clean β-Ga2O3 (010) surface, ordered monolayer of the amine C18H39N (R-NH2 → RNH2*, R = octadecyl) by rev-vdW-DF2 (remark: this kind of calculation missed its lab check; at one density or more, includes a rearrangement of the surface) -> packing density with the lowest energy per molecule (out of 1.46, 2.91 and 4.37) 1.46 molecules/nm²
CTi (Fm-3m), F at a vacancy trap on the C sublattice, relative to the defect-free crystal, F adjacent to 6 Ti, HF as F source and H2 as by-product, pure C as reservoir for the removed C by RPBE on rescaled r2SCAN geometries (remark: not checked against measurements) -> solution energy (without zero-point energy) -0.47 eV, solution energy (with zero-point energy from r2SCAN) -0.52 eV
transition state of the gas-phase reaction Hf(CH3)2Cp2 + SiCl(OSiH3)3 → Hf(CH3)2CpCl + Si(OSiH3)3(cyclo[CHCHCHCHCH]), singlet path, step 1 of 2; second reactant: a molecular model of a chloride; surface modeled: silica by ωB97X-D3(BJ) -> magnitude of the imaginary frequency 56 cm-1, total Hirshfeld charge on the first reactant's atoms 0.45 e
third transition state in the aqueous cleavage of the Si-C bond of SiF3-CH2F (a cluster model of a low-k film, as made or after a plasma) by acid hydrolysis with H3O⁺, 3 further explicit waters, etchant at 1 mol/L, associative path; at this point: Si-O forms, Si-C breaks and H transfer by ωB97M-V/SMD//B3LYP-D4 -> Si-C Wiberg bond order (bond to the leaving group) 0.39, intrinsic atomic orbital charge on the central Si 2.00 e, intrinsic atomic orbital charge on the leaving C -0.33 e
(100) surface of molybdenum, initially bare, with 15.2 fluorine atoms added per square nanometer, recoil ejection of F from the surface, one trajectory with 4.841 eV imparted along the outward normal to the topmost atom, F, held to the surface by 2 F-Mo bonds, 0.79 nm² surface cell at 0 K by r2SCAN molecular dynamics -> kinetic energy of the F along the normal (at 7.97 fs) 3.79 eV, kinetic energy of the F along the normal (at 17.63 fs) 2.24 eV, kinetic energy of the F along the normal (at 28.24 fs) 1.24 eV, kinetic energy of the F along the normal (at 45.9 fs) 0.56 eV, kinetic energy of the F along the normal (at 72.05 fs) 0.33 eV
a-Ga-Zn-O (cation ratio Ga:Zn = 1:2), O atom (bonded to 1 Ga and 3 Zn; 2.63 Å from the defect) at interstitial H (charge -1; as H on metal; nearest metals Zn at 1.7 Å, Zn at 1.7 Å, Zn at 2.6 Å, Ga at 2.7 Å and Zn at 2.7 Å) by HSE06 on r2SCAN geometries (remark: such values missed their lab check; a learned potential made the glass; usually not the lowest form at this charge; the sign means little, as η is near 1) -> quadrupole coupling C_Q of ¹⁷O -2.17 MHz
silylated amorphous SiO2 at coverages of 2.1 nm⁻² for OSi(CH3)3 and 2.1 nm⁻² for OH, band of the symmetric Si-O stretch of OH bonded to Si (mixed with the bend of OH bonded to Si; one mode per cell), 1.5 nm² surface cell by rev-vdW-DF2 (remark: not checked against measurements; one small patch, and a learned potential made the glass) -> infrared intensity (per cell, field normal to the surface) 2.3 km/mol
GaF3(01-12) slab with one more GaF3 unit, ligand transfer F* + HCl → Cl* + HF, which hands Cl to the added Ga atom (originally bonded to 6 F), 2.01 nm² supercell by r2SCAN+rVV10 (remark: not checked against measurements; a surface atom is also pulled from its site; the product has a lower form) -> reaction energy (from the separated reactants to the separated products) 0.14 eV, desorption energy of the gaseous product 1.47 eV
BiSbTe3 (P2/m), Ru on Sb's site, an ordered alloy by r2SCAN+rVV10 with HSE06 band edges (remark: an unsure finite-size correction; such peaks were too low in GaN; this method missed its lab check on levels) -> emission peak if radiative (electron capture at charge 0) 0.38 eV
amorphous In-Ga-Zn-O (In:Ga:Zn = 1:2:1), O atom (bonded to 2 In and 1 Ga; 3.72 Å from the defect) at interstitial H (charge -1; as a hydroxyl; nearest metals Ga at 2.2 Å, Zn at 2.4 Å, Zn at 2.5 Å, Ga at 2.5 Å and Zn at 2.6 Å) by HSE06 on r2SCAN geometries (remark: such values missed their lab check; a learned potential made the glass; metals trap two of the electrons, and in HSE06 such forms are almost never as stable as charge +1; includes a lasting rearrangement of the glass) -> quadrupole coupling C_Q of ¹⁷O 5.33 MHz
dissociation of adsorbed CH2N(CH2)CH2CH2N into adsorbed CH2N(CH)CH2CH2N and H on the Co/Si-terminated CoSi2(110) surface by rev-vdW-DF2 (remark: this method missed its lab check) -> activation barrier from the adsorbed reactant 0.68 eV
Mg-doped GaAlAs2 (P-4m2, 3.12% of Ga sites substituted, 3.4×10²⁰ cm⁻³), chemically ordered alloy, periodic neutral impurities, r2SCAN lattice of the undoped host, spin-orbit coupling neglected by r²SCAN (remark: not checked against measurements) -> shift of the valence band edge on doping (aligned at the host's cores) 0.037 eV, spectral weight kept by the valence band edge 96 %, share of the valence band edge on Mg 0.4 %, shift of the conduction band edge on doping (aligned at the host's cores) 0.047 eV, spectral weight kept by the conduction band edge 95 %, share of the conduction band edge on Mg 0.1 %
Ge(111) with a full layer of H, one on each top Ge atom, etch step (*Ge)GeBr3 + H(g) → *Ge• + GeHBr3(g) (H• breaking the last Ge-Ge back bond), 1.25 nm² supercell by RPBE//r2SCAN+rVV10 (remark: not checked against measurements) -> reaction energy (from the separated reactants to the separated products) -1.43 eV, reaction energy (from the separated reactants to the adsorbed products, before desorption) -1.17 eV, desorption energy of the gaseous product -0.25 eV
phosphorus-doped oxide (PSG) with 1 P per 8 Si (Si32P4O74 cell), reaction P=O + H2 → P(H)-OH of one molecule with one P=O bond, for one 1.45 Å P=O bond chosen for a low-energy transition state, attacked P bonded to 4 O, double-bonded O to 1 P by r2SCAN+rVV10 (remark: not checked against measurements; the glass is a bond-switching model) -> energy of the molecule beside the bond before it reacts (relative to the free gas and the empty glass) 0.15 eV
hydrogenated a-SiCN containing 21 atom % H (Si46N32C26H28 supercell), reaction Si-C + H2 → Si-H + H-C of one molecule with one Si-C bond, for one representative 1.91 Å Si–C bond, attacked Si coordinated by 2 N and 2 C, leaving C by 1 H and 3 Si, at 97°, 112° and 127° to the breaking bond by PBE0-D3(BJ) on r2SCAN+rVV10 geometries (remark: the same calculation in r2SCAN+rVV10 missed its lab check on reaction energies; the glass is a bond-switching model; this glass's gap and easiest reactions may be those of defects) -> reaction energy (from the free gas and the empty glass, negative if favourable) 1.48 eV
hydroxylated α-Al2O3(0001) with 15.3 bridging OH per nm², reaction O-H* + GeBr4 → O-GeBr3* + HBr (first ligand exchange), cell area 1.37 nm² by RPBE//r2SCAN+rVV10 (remark: r2SCAN+rVV10 missed its lab check on barriers; a lower path may exist; the saddle covers only part of the step) -> activation barrier (from the adsorbed state) 1.41 eV, transition-state energy (relative to the separated reactants) 1.63 eV, overall barrier (largest rise from any state to a later one, desorption included) 1.63 eV
monoclinic HfO2, nearest-neighbor Va_O–Ba_Hf pair, O site (3 × Hf, 2.04–2.14 Å), q = -2 by r²SCAN (remark: such values missed their lab check) -> initial-state O 1s binding-energy shift from the perfect crystal (one atom 3.1 Å from the defect's centre) -0.19 eV, initial-state O 1s binding-energy shift from the perfect crystal (one atom 3.3 Å from the defect's centre) -0.31 eV, initial-state O 1s binding-energy shift from the perfect crystal (mean over 2 atoms 3.4 Å from the defect's centre, the lower in value of 2 sorts there) -0.87 eV, initial-state O 1s binding-energy shift from the perfect crystal (one atom 3.4 Å from the defect's centre, the higher in value of 2 sorts there) -0.30 eV, initial-state O 1s binding-energy shift from the perfect crystal (one atom 3.7 Å from the defect's centre) -0.28 eV, initial-state O 1s binding-energy shift from the perfect crystal (one atom 3.8 Å from the defect's centre) -0.22 eV
amorphous In-Ga-Zn-O (In:Ga:Zn = 10:1:1), O atom (bonded to 4 In; 3.02 Å from the defect) at interstitial H (charge -1; as a hydroxyl; nearest metals In at 2.6 Å, In at 2.6 Å, In at 2.7 Å, In at 2.8 Å and In at 3.1 Å) by r²SCAN (remark: not checked against measurements; a learned potential made the glass; it may ionize in a larger cell; metals trap two of the electrons, and in HSE06 such forms are almost never as stable as charge +1; without the cell's charged background, about 0.2 eV higher per unit of positive charge; with the core hole its sign may differ) -> initial-state O 1s binding-energy shift (relative to its element's mean in the defect-free film) 0.14 eV, initial-state O 1s binding-energy shift (relative to the same atom without the defect) 0.13 eV
splitting of chemisorbed CH3C(CH2)NC(CH3)NCH(CH2)CH2 into adsorbed CH2CH(CH2)NC(CH3)NC(CH2)CH2 and a hydrogen adatom on Al-terminated NiAl(100) by optB88-vdW//rev-vdW-DF2 (remark: not checked against measurements) -> reaction energy (each species adsorbed separately) -0.54 eV
gas-phase abstraction from RuCl2(CO)3 by CH3 to form RuCl(CO)3 and CH3Cl by transition-state theory with Eckart tunneling on PBE0-D3(BJ)//ωB97X-D3(BJ) (ωB97X-V for some structures) (remark: not checked against measurements) -> log10 of the rate constant in cm³ molecule⁻¹ s⁻¹ (100 °C, high-pressure limit) -15.9, log10 of the rate constant in cm³ molecule⁻¹ s⁻¹ (200 °C, high-pressure limit) -15.3, log10 of the rate constant in cm³ molecule⁻¹ s⁻¹ (300 °C, high-pressure limit) -15.0, log10 of the rate constant in cm³ molecule⁻¹ s⁻¹ (400 °C, high-pressure limit) -14.7
uncoated hexagonal La2O3 (0001), ordered monolayer of the amine C8H19N (R-NH2 → RNH2*, R = octyl) by rev-vdW-DF2 (remark: this kind of calculation missed its lab check) -> packing density with the lowest energy per molecule (out of 2.99, 3.74 and 4.99) 3.74 molecules/nm²
free-standing rutile (P42/mnm) SnO2(110) slab with 6 cation layers, 2×1, no adsorbates, 1 Zn_Sn + 1 V_O / 43 Å², dopants in the outermost cation layer by one-shot HSE06 on r2SCAN+rVV10 orbitals and geometries (remark: not checked against measurements; the k-mesh can miss a band edge) -> ionisation energy (face near the dopants) 7.86 eV, ionisation energy (far face) 8.54 eV, electron affinity (face near the dopants) 5.61 eV, electron affinity (far face) 6.30 eV, calculated band gap (counting any surface states) 2.25 eV
wurtzite BeO, C_Be center, 1E20 defects/cm3 of charge -2, C shifted off its lattice site (interstitial-like, adjacent vacancy), phonon scattering by carriers not included by r2SCAN + T-matrix and Boltzmann transport (remark: this method missed its lab check on dopants that give free carriers) -> mean phonon-defect scattering rate from the mass change alone (3 THz) 0.0054 ns⁻¹, mean phonon-defect scattering rate from the mass change alone (4 THz) 0.018 ns⁻¹, mean phonon-defect scattering rate from the mass change alone (6 THz) 0.10 ns⁻¹, mean phonon-defect scattering rate from the mass change alone (8 THz) 0.40 ns⁻¹, mean phonon-defect scattering rate from the mass change alone (12 THz) 3.3 ns⁻¹, mean phonon-defect scattering rate from the mass change alone (16 THz) 3.6 ns⁻¹
clean m-ZrO2(-111), surface O atom (bonded to 2 Zr, and to Si of the adsorbate; 0.1 Å above the adsorbate-free surface's top heavy atom) beside reacted SiMe2Cl2 (split into C2H6ClSi (on O and Zr) and Cl (on Zr)), adsorbed at a surface density of 0.75 × 10¹⁴ per cm² by r2SCAN ΔSCF on r2SCAN+rVV10 geometries (remark: its lab check passed, but had no case like this; other products may be lower) -> core-level O 1s binding energy (from the vacuum level of the adsorbate-free surface, calibrated to one measured line) 536.22 eV, core-level O 1s binding-energy shift (relative to the substrate's own line) 1.08 eV, initial-state part of the O 1s shift (relative to the substrate's own line) 0.31 eV, final-state (screening) part of the O 1s shift (relative to the substrate's own line) 0.77 eV
tausonite (O3SrTi), Li_i center by DD-RSH-CAM + a hydrogenic model with r2SCAN's band mass (remark: a lower state may be missing; this method missed its lab check) -> transition level above valence band (+1/0) 4.27 eV, transition level below conduction band (+1/0) 0.00 eV
tetragonal (P42/nmc) Hf0.5Zr0.5O2 with Sc on 12.5% of the cation sites and compensating vacancies on 3.12% of the O sites, clamped to the polar phase's (001) plane at -2% biaxial strain, in its own lowest orientation, one quasi-random Hf14Zr14Sc4O62 cell by GGA-PBEsol (remark: the same calculation in r2SCAN+rVV10 missed its lab check; the polar phase is strongly distorted) -> energy relative to the polar Pca21 film -6.9 meV per formula unit
excess chlorine atom in a-Ta50N32O18, averaged over the simulated samples by r²SCAN (remark: not checked against measurements; a cell of the glass isn't fully settled; the settled glass's own saddles weren't calculated, which makes the barrier unsure; an unconverged hop may be higher; leaves out a cell with no converged saddle; a learned potential made the glass) -> zero-point correction to the activation energy of permeation (from Cl2 gas) 0.03 eV
Cl-atom-loss DEA pathway of gaseous MoCl5(py), e⁻ + MoCl5(py) → MoCl4(py)⁻ + Cl, py: pyridine by B2GP-PLYP-D3(BJ)//ωB97X-D3(BJ) (remark: not checked against measurements) -> thermochemical threshold energy at 0 K -0.42 eV
alpha-O2Te (P41212), Ir_Te center by r2SCAN with HSE06 band edges -> zero phonon line (electron capture at charge 0) 2.29 eV, relaxation energy (electron capture at charge 0) 0.85 eV, mean phonon energy (electron capture at charge 0) 60 meV, lower bound on the Huang Rhys factor (electron capture at charge 0) 14.1, classical barrier to nonradiative capture (electron capture at charge 0) 0.61 eV, emission width at 300 K (electron capture at charge 0) 0.59 eV
AlN(0001) with three F for every four top Al atoms, after adsorption of 2.0 HF per nm², removal of one surface atom as AlF3(g), 1.00 nm² supercell by r2SCAN+rVV10 (remark: not checked against measurements; a rebuilt layer, which a real surface needn't reach; an upper bound; the polar slab has an unscreened field) -> removal energy (at the easiest site found, with any ligands taken from the surface) 5.37 eV
F_O in amorphous In-Ga oxide (In:Ga = 1:1), site of an O atom bonded in the pristine cell to Ga at 1.82 Å, In at 2.03 Å, Ga at 2.11 Å by DD-PBE0 (remark: a learned potential made the glass; not checked against measurements; one site in one model; one of its charges may have a lower form; the ion has left its site, so it's more like an interstitial near a neutral vacancy; includes a lasting rearrangement of the glass) -> transition level below conduction band (+1/-1) -0.13 eV
flat-constrained layered hexagonal ZnO with 4.17% Se substitution on the anion sublattice, Zn48O46Se2 supercell, zero stress by r²SCAN (remark: not checked against measurements) -> lattice constant a 3.435 Å, lattice constant c 4.596 Å